Simulation summary

α-quartz SiO2, point defect Mg_Si, net magnetization 1 μB (q = +1), 0 μB (q = 0) by HSE06 (remark: it has rearranged away from the named sites; the same atoms are lower as another defect; such values missed their lab check) -> relaxation energy in charge state +1, from the equilibrium geometry of charge state 0 1.12 eV, Huang-Rhys parameter for charge state +1, from the relaxed geometry of charge state 0 30, accepting-mode phonon energy ħΩ for charge state +1, along the +1/0 configuration coordinate 29 meV, relaxation energy in charge state 0, from the equilibrium geometry of charge state +1 1.67 eV, Huang-Rhys parameter for charge state 0, from the relaxed geometry of charge state +1 41, accepting-mode phonon energy ħΩ for charge state 0, along the +1/0 configuration coordinate 35 meV
Ti-Al compound TiAl in P4/mmm, point defect P_i, in equilibrium with P2 at 1 bar, compound phases excluded by PBEsol on rescaled r²SCAN geometries (remark: not checked against measurements; run without spin, though r2SCAN would give the crystal moments; beyond the dilute limit, so only a formal value) -> log₁₀ ceq (dissolved P atoms per host atom, T = 100 °C) 0.2
the gas-phase dissociation SiMe2F2 → SiMeF2 + CH3 by B2GP-PLYP-D3(BJ)//ωB97X-D3(BJ) (remark: not checked against measurements) -> bond dissociation energy (BDE) at 0 K 4.09 eV
reaction CH4* → CH3* + H* on Al-terminated θ-CuAl2(001) precovered with 8.2 CH3 per nm², A = 1.46 nm² by optB88-vdW//rev-vdW-DF2 (remark: the same calculation in rev-vdW-DF2 missed its lab check on clean surfaces' barriers; the surface itself rearranges; the layer rearranges into a higher form than its reference, and a lower one may exist) -> reverse activation barrier from the separately adsorbed products 1.57 eV
COOH on Cp-precovered Mo(110) (2.3 Cp/nm²), A = 1.75 nm² by r²SCAN+rVV10//rev-vdW-DF2 (remark: the same calculation in rev-vdW-DF2 missed its lab check on clean surfaces) -> ΔE_form with H2O, CH4 and H2 gases as the energy reference 0.57 eV
gas-phase reaction Cu(mmp) → Cu + mmp, mmp: 1-methoxy-2-methyl-2-propoxo by a collision-limit estimate on ωB97M(2)//PBE0-D3(BJ) (remark: not checked against measurements) -> log10 of the upper-bound first-order rate constant (s⁻¹) in the high-pressure limit at 200 °C -15.5, log10 of the upper-bound first-order rate constant (s⁻¹) in the high-pressure limit at 300 °C -9.9, log10 of the upper-bound first-order rate constant (s⁻¹) in the high-pressure limit at 400 °C -5.9
amorphous InGaZnO4 quenched at 3 K/ps, O atom (bonded to 2 In, 1 Ga and 1 Zn; 3.05 Å from the defect) at an O vacancy holding two H (charge +2; as one H on metal and a hydroxyl; the missing O was bonded to 3 In and 1 Zn; nearest metals In at 2.1 Å, In at 2.1 Å, In at 2.6 Å, Zn at 2.7 Å and Ga at 3.2 Å) by r2SCAN (remark: such values missed their lab check; a learned potential made the glass; the sign means little, as η is near 1) -> C_Q(¹⁷O) 1.87 MHz, electric field gradient asymmetry parameter 0.92
clean (111) surface of copper, reaction HfCl4 → HfCl3* + Cl* at a full inhibitor layer of benzotriazole (bound by benzotriazole → C6H4N3* + ½ H2; 4.7 per nm²), less one molecule per cell,, in-plane cell area 1.48 nm², pressure of the gas 10 Pa by transition-state theory on optB88-vdW//r²SCAN+rVV10 (remark: not checked against measurements; the inhibitors move aside, over an unknown barrier; with estimated vibrations) -> kB T² d ln k/dT for the reaction from the adsorbed state at 250 °C 1.44 eV, log10 of the surface reaction rate constant relative to the adsorbed state, k in s⁻¹, T = 250 °C -0.7, lg(k_rev/s⁻¹), T = 250 °C 8.9, log₁₀ of the forward reaction rate per surface site (s⁻¹) at 250 °C, back reaction ignored -1.5
gas-phase dissociative electron attachment e⁻ + SiH(OMe)2 → SiH(OMe) + OCH3⁻ by ωB97M-V//ωB97X-D3(BJ) (remark: not checked against measurements) -> 0 K thermochemical threshold energy 1.68 eV
gaseous SiH(NH2), name: amidohydridosilicon by binary-encounter-Bethe (BEB) theory on Hartree-Fock orbitals with an ωB97M-V threshold (remark: not checked against measurements) -> total cross section for ionization by electron impact at 10 eV 0.326 Å², total cross section for ionization by electron impact at 12 eV 0.889 Å², total cross section for ionization by electron impact at 15 eV 1.89 Å², total cross section for ionization by electron impact at 20 eV 3.35 Å², total cross section for ionization by electron impact at 30 eV 5.29 Å², total cross section for ionization by electron impact at 50 eV 6.53 Å²
dissociative electron capture by gaseous SiHF to give SiH + F⁻ by CCSD(T)//ωB97X-D3(BJ) (remark: not checked against measurements) -> 0 K thermochemical threshold energy 2.82 eV
a-InGaZnO (In:Ga:Zn = 3:1:1), O atom (bonded to 2 In and 1 Ga at 1.83 to 2.19 Å), melt-quench model no. 4, without defects by r²SCAN with semicore states (remark: such values missed their lab check; a learned potential made the glass) -> C_Q(¹⁷O) 5.52 MHz
Si(OH)3-NH2 + H2O reaction in aqueous solution (Si–N cleavage, silicon nitride cluster model), no further explicit waters, etchant at 1 mol/L, associative path by ωB97M-V/C-PCM//B3LYP-D4 (remark: this method missed its lab check) -> complexation free energy at 25 °C (reactant complex minus separated reactants) 6.0 kJ mol⁻¹, relative Gibbs energy of TS1 (Si-O bond forming and H transfer, 25 °C, separated reactants taken as zero) 97.6 kJ mol⁻¹, ΔGIM relative to the sum of the isolated reactants (adduct intermediate, T = 25 °C) -9.8 kJ mol⁻¹, Gibbs energy of the Si–N cleavage transition state (TS2) at 25 °C measured from the reactants at infinite separation -4.9 kJ mol⁻¹, Gibbs free energy of the product complex relative to the separated reactants at 25 °C -43.1 kJ mol⁻¹
single ruthenium adatom at a B step with a triangular microfacet on Ru(0001), with In in every third edge site by transition-state theory on r²SCAN+rVV10 with PBEsol's prefactor (remark: this method missed its lab check on barriers; the adatom is metastable, as it's lower once it enters or rearranges the surface; functionals disagree on its spin; the slab's magnetism may be an artefact; the added element's arrangement is assumed) -> k_hop,down per path (T = 25 °C) 0.048 s⁻¹, k_hop,down per path (T = 100 °C) 28 s⁻¹, k_hop,down per path (T = 250 °C) 40000 s⁻¹, k_hop,down per path (T = 400 °C) 2.3e+06 s⁻¹
Si(100)-(2×1) surface made up of H–Si–Si–NH2 dimers with all NH2 groups on one side of the row, band of the symmetric N-H stretch of NH2 bonded to Si (4 modes per cell) at the reacting site before the step N-H* + HfCl4 → N-HfCl3* + HCl, simulation cell of 1.2 nm² by rev-vdW-DF2 (remark: not checked against measurements) -> infrared intensity per cell for polarization perpendicular to the surface 10 km/mol
pristine wurtzite ZnO(10-10), etch step HCl(g) → Cl (on 1 Zn) + H (on 1 O) (HCl splitting its H-Cl bond, starting over Zn and O), in-plane cell area of 1.34 nm² by HSE06-D3(BJ)//r²SCAN+rVV10 -> calculated pre-reaction bandgap of the thin slab with surface states 2.51 eV, highest occupied level of the slab relative to the vacuum level before reaction -6.72 eV, vacuum-aligned LUMO level of the starting slab -4.21 eV, calculated electronic gap of the thin slab model with surface-bound products, counting surface states 2.54 eV